Simulation summary

At the PET-OMAD-S (machine-learned potential) level, HfScB4 [Pmmm, no. 47] shows a Hill-averaged shear modulus GH of 200.2 GPa, an aggregate Young's modulus Y (VRH) of 452.6 GPa, a highest Gamma-point phonon wavenumber of the calculated cell of 781.9 cm⁻¹, a mixing energy relative to HfB2 and ScB2 in the P6/mmm structure of -25.91 meV/atom, a Poisson's ratio νH in the Hill approximation of 0.130 and an isotropic aggregate VP of 7.895 km s⁻¹.